First-principles data

wurtzite GaN, Ru_{i} center, charge +1, spin 1/2, about Cs symmetry, nucleus: Ga with 4 N at 1.90 to 1.94 Å, 4.2 Å from the atom with the most spin
functional: DD-PBE0 on HSE06 geometries
remark: this charge is never the stable one
nuclear quadrupole coupling constant (NQCC) of gallium-69: 1.67 MHz
site spin magnetisation (Voronoi-cell integration): 0.025 electrons

β-Ga2O3 (C2/m), Li_{Ga} center, charge 0, spin 1, on the Ga site with 4 O at a mean 1.84 Å, about C1 symmetry, nucleus: Ga with 6 O at 1.92 to 2.08 Å, 4.41 Å from the atom with the most spin
functional: HSE06 hybrid DFT
nuclear quadrupole coupling constant (NQCC) of gallium-69: -9.70 MHz
nuclear quadrupole coupling asymmetry η: 0.87
site spin magnetisation (Voronoi-cell integration): -0.006 electrons
l = 0 projected spin population in the atom's PAW sphere: -0.003 electrons
net p-electron spin within the atom's projector augmented-wave sphere: -0.006 electrons

InGaZnO4 (P2/m), Li_{Zn}-Zn_{Ga}, Ga and Zn ordered in rows, charge -1, spin 1/2, about C1 symmetry, nucleus: Ga with 4 O at 1.83 to 1.88 Å, 2.65 Å from the atom with the most spin
functional: DD-PBE0 on HSE06 geometries
nuclear quadrupole coupling constant (NQCC) of gallium-69: 13.0 MHz
site spin magnetisation (Voronoi-cell integration): -0.002 electrons